First-principles data

crystal & symmetry & system & theory & absolute Seebeck coefficient S(T = 900 K) at doping level N = 1e+18 cm⁻³ [μV/K] & absolute Seebeck coefficient S(T = 900 K) at doping level N = 1e+19 cm⁻³ [μV/K] & absolute Seebeck coefficient S(T = 900 K) at doping level N = 1e+20 cm⁻³ [μV/K] & absolute Seebeck coefficient S(T = 900 K) at doping level N = 1e+21 cm⁻³ [μV/K] \\
\hline
Li3AlMo2O6(AsO4)2 & P-1 & holes & r2SCAN with spin–orbit coupling & 859 & 661 & 463 & 267 \\